Rb2PbO3 [Cmc21] | the Bethe-Salpeter equation (on r2SCAN's bands) | lowest singlet exciton binding energy from the Bethe–Salpeter equation 0.832 eV | energy of the first bright exciton relative to the lowest singlet exciton 0.000 meV | splitting between the lowest singlet and the first non-dark singlet 0.000 meV | first bright exciton's total oscillator strength 0.39 per nm³ | first bright exciton's oscillator strength in its most strongly absorbed polarisation 1.2 per nm³ | exciton singlet–triplet splitting 314.1 meV
Ca2 Mo1 O6 Sr1 [R3], gap: HSE06 | the Bethe-Salpeter equation (on r2SCAN's bands) | lowest singlet exciton binding energy from the Bethe–Salpeter equation 1.474 eV | energy of the first bright exciton relative to the lowest singlet exciton 505 meV | first bright exciton's total oscillator strength 0.20 per nm³ | first bright exciton's oscillator strength in its most strongly absorbed polarisation 0.6 per nm³ | exciton singlet–triplet splitting 332.2 meV